Computed values

We ran hybrid DFT (HSE06) on a neutral S-on-Sn antisite defect in Sn2HgS3 [I4/mmm, #139] (30-atom cell, from the pure elements) (remark: doubtful: it includes the strain energy of another functional's geometry) and found that its formation energy is 1.79 eV.